Simulation summary

Q: What does PBEsol give for the (11-20) surface of Rb2NaMnH6 [P-3m1] (8.9 Å film)?
A: The surface energy per unit area is 0.2 J m⁻².

Q: What does PBEsol give for a neutral Pt vacancy (site 2 of 3) in Pt3B [P2221] (32-atom cell, Pt-rich)?
A: The E_f is 1.4 eV.

Q: What does PBEsol give for a slab model of the (110) surface of Cr3Pd2 (≈8-Å-thick layer)?
A: The DOS near EF (about ±0.2 eV) is 0.934 states/eV per atom.

Q: What does PBEsol give for Ca6IrPdSr2 [Fm-3m]?
A: The DOS near EF (about ±0.4 eV) is 0.717 states/eV per atom.

Q: What does GAM give for a neutral Ti-on-Co antisite defect (next to 5 Co, 1 Ni and 7 Ti) in Co6NiTi5 [C2/m] (supercell of 24 atoms)?
A: The DOS near EF (about ±0.4 eV) is 0.957 states/eV per atom, the spin polarization near the Fermi level is 4.78 %, the net spin magnetization integrated over the cell is 2.763 μB and the largest atomic spin magnetic moment is 0.699 μB.

Task: estimate the HSEsol result for the P3Ru(001) surface [P-1] (film 18.1 angstroms in thickness).
Answer: calculated electronic band gap 0.0 eV

Task: estimate the PET-OMAD-S (machine-learned potential) result for In3BN4 [P63mc].
Answer: C44 67.11 GPa and ν_VRH 0.302

Task: estimate the HSE06 result for HfO8TiW2 [Imm2] (remark: doubtful: it includes the strain energy of another functional's geometry).
Answer: formation energy -2.5 eV atom⁻¹